compound; symmetry; system; method; surface energy γ [J m-2]
ScNbGa₂; P4/mmm; (110) face, film thickness 6.1 Å; PBEsol; 1.4